Simulation summary

- a-SiO2 (4.1 OH/nm²), tricarbonyl(trimethylenemethane)ruthenium adsorbed on a full inhibitor layer of CF3COOH (bound by CF3COOH + OH* → C2O2F3* + H2O; 3.4 per nm²), 10 Pa gas pressure, 1.45 nm² cell: transition-state theory on ωB97M-V//r2SCAN+rVV10 (remark: not checked against measurements; one patch of a glass that a learned potential made; the slab has a lower form; with estimated vibrations) log₁₀ of the equilibrium fractional surface coverage of the undissociated molecule at 250 °C, reactions excluded -8.5